DFT results

We ran DFT-r2SCAN on Ca₂Ag₄InGa₃ (space group P-4m2, No. 115) and found that its Ga 4s PDOS per atom integrated over occupied states is 1.5, its band center ε_4s − E_F of occupied Ga states is -6.33 eV, its Ga 4p PDOS per atom integrated over occupied states is 2.7 and its band center ε_4p − E_F of occupied Ga states is -2.46 eV. When MgCr₄O₈ (space group R-3m, No. 166) is calculated with r²SCAN+U, the Cr 3d PDOS per atom integrated over occupied states is 4.0, the band center ε_3d − E_F of occupied Cr states is -2.91 eV, the O 2p PDOS per atom integrated over occupied states is 5.0 and the band center ε_2p − E_F of occupied O states is -3.77 eV. We ran r²SCAN+rVV10 on Pb5Bi2Te2Se6 (space group P-3m1) and found that its Te 5s PDOS per atom integrated over occupied states is 1.9, its VBM-referenced center of mass of the occupied Te 5s partial DOS is -10.78 eV, its Te 5p PDOS per atom integrated over occupied states is 4.3, its VBM-referenced center of mass of the occupied Te 5p partial DOS is -2.31 eV, its Se 4p PDOS per atom integrated over occupied states is 4.6 and its VBM-referenced center of mass of the occupied Se 4p partial DOS is -2.49 eV. We ran DFT-r2SCAN on ZrMnSi2 (space group Pbam) and found that its Zr 4d PDOS per atom integrated over occupied states is 3.3, its band center ε_4d − E_F of occupied Zr states is -2.64 eV, its Mn 3d PDOS per atom integrated over occupied states is 5.9, its band center ε_3d − E_F of occupied Mn states is -2.39 eV, its Si 3p PDOS per atom integrated over occupied states is 2.9 and its band center ε_3p − E_F of occupied Si states is -3.75 eV. We ran r²SCAN+U on CaNiSnO(PO₄)₂ (space group Pnma, No. 62) and found that its Ni 3d PDOS per atom integrated over occupied states is 8.2, its VBM-referenced center of mass of the occupied Ni 3d partial DOS is -2.24 eV, its Sn 5s PDOS per atom integrated over occupied states is 0.6, its VBM-referenced center of mass of the occupied Sn 5s partial DOS is -7.84 eV, its Sn 5p PDOS per atom integrated over occupied states is 0.9 and its VBM-referenced center of mass of the occupied Sn 5p partial DOS is -5.59 eV. When C₁₄H₁₂ClNO (space group Pc, No. 7) is calculated with r²SCAN+rVV10, the N 2p PDOS per atom integrated over occupied states is 3.5, the VBM-referenced center of mass of the occupied N 2p partial DOS is -4.16 eV, the Cl 3p PDOS per atom integrated over occupied states is 5.1 and the VBM-referenced center of mass of the occupied Cl 3p partial DOS is -3.49 eV. We ran r²SCAN+rVV10 on C₇H₆N₂O₃ (space group P2₁/c, No. 14) and found that its N 2p PDOS per atom integrated over occupied states is 2.5 and its VBM-referenced center of mass of the occupied N 2p partial DOS is -6.00 eV. When La3Zn2In (space group P4/mmm) is calculated with DFT-r2SCAN, the La 5d PDOS per atom integrated over occupied states is 2.5, the band center ε_5d − E_F of occupied La states is -1.55 eV, the La 4f PDOS per atom integrated over occupied states is 0.1, the band center ε_4f − E_F of occupied La states is -0.91 eV, the Zn 3d PDOS per atom integrated over occupied states is 9.9 and the band center ε_3d − E_F of occupied Zn states is -7.15 eV. When AgHfCl₆ (space group C2/m, No. 12) is calculated with r²SCAN+rVV10, the Ag 4d PDOS per atom integrated over occupied states is 9.5, the VBM-referenced center of mass of the occupied Ag 4d partial DOS is -3.32 eV, the Hf 5d PDOS per atom integrated over occupied states is 2.4, the Cl 3p PDOS per atom integrated over occupied states is 5.4 and the VBM-referenced center of mass of the occupied Cl 3p partial DOS is -2.05 eV. We ran DFT-r2SCAN on La₃In₄Si (space group I4/mcm, No. 140) and found that its In 5p PDOS per atom integrated over occupied states is 2.0, its band center ε_5p − E_F of occupied In states is -1.98 eV, its Si 3p PDOS per atom integrated over occupied states is 2.7 and its band center ε_3p − E_F of occupied Si states is -1.25 eV. When BaCuGaP₂ (space group C2/m, No. 12) is calculated with DFT-r2SCAN, the Ga 4p PDOS per atom integrated over occupied states is 2.0, the P 3p PDOS per atom integrated over occupied states is 4.3 and the VBM-referenced center of mass of the occupied P 3p partial DOS is -3.37 eV. We ran r²SCAN+rVV10 on C₁₁H₇Cl₂NS (space group P2₁, No. 4) and found that its C 2p PDOS per atom integrated over occupied states is 2.7, its VBM-referenced center of mass of the occupied C 2p partial DOS is -4.77 eV, its H 1s PDOS per atom integrated over occupied states is 0.7, its VBM-referenced center of mass of the occupied H 1s partial DOS is -5.70 eV, its N 2p PDOS per atom integrated over occupied states is 3.6 and its VBM-referenced center of mass of the occupied N 2p partial DOS is -3.68 eV. We ran DFT-r2SCAN on LiHoSn (space group P6₃mc, No. 186) and found that its Ho 5d PDOS per atom integrated over occupied states is 2.0, its band center ε_5d − E_F of occupied Ho states is -1.88 eV, its Sn 5s PDOS per atom integrated over occupied states is 1.4, its band center ε_5s − E_F of occupied Sn states is -7.31 eV, its Sn 5p PDOS per atom integrated over occupied states is 3.5 and its band center ε_5p − E_F of occupied Sn states is -1.86 eV. We ran DFT-r2SCAN on Fe₆CoSi (space group P4/mmm, No. 123) and found that its Fe 3d PDOS per atom integrated over occupied states is 6.8, its band center ε_3d − E_F of occupied Fe states is -2.65 eV, its Co 3d PDOS per atom integrated over occupied states is 7.7, its band center ε_3d − E_F of occupied Co states is -2.88 eV, its Si 3p PDOS per atom integrated over occupied states is 3.3 and its band center ε_3p − E_F of occupied Si states is -4.64 eV. We ran r²SCAN+rVV10 on C26H36Al2Cl6N2 (space group P-1) and found that its C 2p PDOS per atom integrated over occupied states is 3.0, its VBM-referenced center of mass of the occupied C 2p partial DOS is -4.22 eV, its Cl 3p PDOS per atom integrated over occupied states is 5.5 and its VBM-referenced center of mass of the occupied Cl 3p partial DOS is -2.15 eV. We ran r²SCAN+U on Ba₂SrY₂Cu₂PtO₁₀ (space group C2/m, No. 12) and found that its Pt 5d PDOS per atom integrated over occupied states is 7.7, its VBM-referenced center of mass of the occupied Pt 5d partial DOS is -3.78 eV, its O 2p PDOS per atom integrated over occupied states is 5.1 and its VBM-referenced center of mass of the occupied O 2p partial DOS is -2.51 eV.